First-principles data

DFT (r2SCAN) predicts that YMgRuH6 (F-43m) has a contribution of hydrogen s orbitals to the density of states at the Fermi level of 0.041 per eV per atom of any kind.
DFT (r2SCAN) predicts that hexagonal NiPt2Y (P6_3/mmc) has a volume of 18.1 Å3/atom.
r2SCAN+U gives rhombohedral F6HgMn (R-3) an enthalpy of formation of -2.21 eV/atom.
DFT (r2SCAN) predicts that cubic HoIn3 (Pm-3m) (remark: 4f moments left out) has a magnetic moment per atom of 0.00 μB per atom.
r2SCAN+rVV10 predicts that CsMnScSe3 (Cmcm) has a maximum local moment m_max of 4.05 Bohr magnetons, a saturation magnetization of 0.00 T and a magnetic energy difference ΔE = E_other − EFM (lowest-energy other order) of -99 meV per magnetic atom.
DFT (r2SCAN) gives V5Co4Ge4 (I-42m) a volumetric mass density of 7.46 g/cm3, a decomposition energy (negative if stable) of 64 meV/atom, a cohesive energy of 4.73 eV/atom and an electronic DOS g(EF) of 0.43 per eV per atom.
r2SCAN+rVV10 gives rhombohedral MoSiTe3 (R-3) a magnetic moment per atom of 0.00 μB per atom.
r2SCAN+U gives triclinic F6RuV (P-1) (remark: the magnetic order is undecided) a magnetic moment per atom of 0.12 μB per atom.
DFT (r2SCAN) predicts that cubic AgCa3Ru (Im-3) has a volume of 29.5 Å3/atom.
DFT (r2SCAN) predicts that monoclinic LaO3Tl (P2_1/m) has an enthalpy of formation of -2.20 eV/atom.
DFT (r2SCAN) gives tetragonal Ir2Sn2Sr (P4/nmm) an enthalpy of formation of -0.52 eV/atom.
r2SCAN+U predicts that monoclinic Fe3MgO10P2 (P2_1/c) has a volume of 11.1 Å3/atom.